First-principles data

wurtzite AlN with a pair of Sc atoms on Al sites at the 180° domain wall on (21$\bar{3}$0), an IDB* with a kink every 2½ cells, whose step moves those kinks, charge 0, defect at (0.333, 0.667, 0) and (-0.667, -0.333, 0) of the non-polar parent's cell, one defect per 82 Å² of wall
functional: PBEsol on r²SCAN+rVV10 geometries
remark: not checked against measurements
overall energy barrier for the domain wall to pass the defect, easier direction: 1.016 eV
overall barrier to wall passage through the defect, higher-barrier direction: 1.023 eV
ΔE‡ for motion of the undefected domain wall, same area of wall: 0.940 eV

Y in place of Hf paired with a vacancy of O at the 180° domain wall on (010) in polar orthorhombic (Pca21) HfO2, with the tetragonal pattern reversed and the polar layers in register, which is locally Pbca, charge +1, defect at (0, 0, 0) and (-0.25, -0.25, -0.25) of the non-polar parent's cell, 3-fold O site, one defect per 53 Å² of wall, wall moving with oxygen crossing the cation plane
functional: LDA on r²SCAN+rVV10 geometries
remark: not checked against measurements; a well on the path isn't counted; uncorrected for its images' field, which can attract the wall
overall energy barrier for the domain wall to pass the defect, easier direction: 0.908 eV
overall barrier to wall passage through the defect, higher-barrier direction: 1.561 eV

O-site vacancy at the (100)-plane 180° domain wall in Pca2₁ orthorhombic HfO$_{2}$, with the tetragonal pattern kept and the polar layers in register, charge +2, defect at (0.25, 0.75, 0.25) of the non-polar parent's cell, 3-fold O site, one defect per 51 Å² of wall, wall moving with oxygen staying in its cation tetrahedron
functional: r²SCAN+rVV10
remark: not checked against measurements; the defect changes its form as the wall passes; a layer can be half reversed, so the wall's places are only nominal; the wall slides freely from some places; the fixed cell favours places midway through a step; depends on the cell's width; a well on the path isn't counted; uncorrected for its images' field, which can attract the wall
overall energy barrier for the domain wall to pass the defect, easier direction: 1.000 eV
overall barrier to wall passage through the defect, higher-barrier direction: 1.007 eV

wurtzite GaN with a pair of Sc atoms on Ga sites at the 180° domain wall on (10$\bar{1}$0), the zigzag inversion boundary IDB*, charge 0, defect at (0.333, 0.667, 0) and (-0.667, -0.333, 0) of the non-polar parent's cell, one defect per 99 Å² of wall, wall moving held flat
functional: LDA on r²SCAN+rVV10 geometries
remark: not checked against measurements
overall energy barrier for the domain wall to pass the defect, easier direction: 3.591 eV
overall barrier to wall passage through the defect, higher-barrier direction: 3.591 eV
ΔE‡ for motion of the undefected domain wall, same area of wall: 3.459 eV

Sc on the Zr sublattice at the 180° domain boundary on (010) in polar orthorhombic ZrO$_{2}$ (Pca2_1, No. 29), with the tetragonal pattern kept and the polar layers in register, charge -1, defect at (0, 0, 0) of the non-polar parent's cell, one defect per 54 Å² of wall, wall moving with oxygen staying in its cation tetrahedron
functional: r²SCAN+rVV10
remark: not checked against measurements; the wall slides freely from some places; uncorrected for its images' field, which can attract the wall
overall energy barrier for the domain wall to pass the defect, easier direction: 0.283 eV
overall barrier to wall passage through the defect, higher-barrier direction: 0.283 eV